Computed values

Task: estimate the r2SCAN+U result for Pb2V3O9 in Cc.
Answer: D<sub>calc</sub> 6.17 g cm⁻³ and energy relative to competing phases 5 meV per atom